Simulation summary

GGA-PBEsol predicts that the Cs2CrF6(110) surface (Fm-3m, No. 225) (film thickness 6.3 Å) has a WF of 5.50 eV.
DFT-LDA predicts that the (110) surface of LaScPd2 (P4/mmm) (4.8 Å film) has a WF of 3.10 eV.
r²SCAN predicts that the ZrPdSi(10-10) surface (P-62m, No. 189) (film thickness 17.1 Å) has a WF of 3.20 eV.
HSE gives the SrMgGe3(001) surface (Cmcm, No. 63) (film thickness 8.1 Å) a WF of 3.99 eV.
r²SCAN gives the Ga2SbS4(100) surface (I4/m, No. 87) (film thickness 3.6 Å) a WF of 5.99 eV.
r²SCAN gives the Ti2Pd3(110) surface (Cmcm, No. 63) (film thickness 13.3 Å) a WF of 3.95 eV.
GGA-PBEsol gives the (110) surface of Ca3ZrPd4 (P4/mmm) (9.6 Å film) a WF of 3.20 eV.
BEEF-vdW gives the (10-11) surface of Pt3Zn2 (R-3m) (7.3 Å film) a WF of 5.07 eV.
WC predicts that the ZrCu2Zn(110) surface (Fm-3m, No. 225) (film thickness 10.8 Å) has a WF of 3.71 eV.
r2SCAN+SOC gives the PtSbAs(001) surface (P21/c, No. 14) (film thickness 12.5 Å) a WF of 4.94 eV.
In the lab, CrSi2 (P6222) shows a work function of 3.78 eV. r²SCAN predicts that the CrSi2(010) surface (Fddd, No. 70) (film thickness 9.5 Å) has a WF of 4.65 eV.
GGA-PBEsol predicts that the LiRhSe2(10-10) surface (P-3m1, No. 164) (film thickness 9.8 Å) has a WF of 5.20 eV.
r²SCAN gives the (100) surface of LaPd5Al2 (I4/mmm) (4.2 Å film) a WF of 3.84 eV.
r²SCAN predicts that the (100) surface of U2Ir2Sn (P4/mbm) (11.4 Å film) (remark: doubtful) has a WF of 3.11 eV.
HSE gives the (101) surface of Zr2Ta2Rh (I4/mmm) (13.0 Å film) a WF of 3.02 eV.
GGA-PBEsol gives the Ta2Mo(100) surface (C2/m, No. 12) (film thickness 8.0 Å) a WF of 4.02 eV.